DFT results

Compound & Space group & System & Method & Remark & Result \\
\hline
Al3 Sc1 & Pm-3m & L12 structure, uniaxial-strain loading normal to (111) (transverse strains zero) & r2SCAN meta-GGA & - & in-plane normal stress in the [1-10] direction at the highest stress (tensile positive, compressive negative) 3.44 GPa; tension-positive in-plane direct stress at right angles to [1-10] at the highest stress reached 3.44 GPa; min. Al-Al distance at max. stress (neighbors defined at zero strain) 2.89 Å; largest separation of initially neighboring aluminum atoms at the highest stress reached 3.24 Å; minimum Al–Sc distance at maximum stress among atoms that are neighbors in the unstrained crystal 2.89 Å; length of the longest original Al–Sc bond at the stress maximum 3.24 Å \\
O interstitial near the amorphous Al$_{2}$O$_{3}$/bixbyite In$_{2}$O$_{3}$(001) interface & - & 0.4 Å from interface 2 in a-Al$_{2}$O$_{3}$, coordinated by 2 Al and 1 In in the +2 charge state and by 4 Al in the -2 charge state & HSE06 hybrid DFT & one site in one model; the defect moves or rebonds away from this site; its depth differs with its charge; this method missed its lab check; includes rebonding & vertical level above valence band of bixbyite In2O3 (charge +1 to 0) 2.93 eV; Franck-Condon relaxation energy in charge state 0 after the vertical transition from +1 1.87 eV; offset ΔQ of the potential energy minima in the configuration coordinate diagram, +1/0 19.0 amu^½ Å \\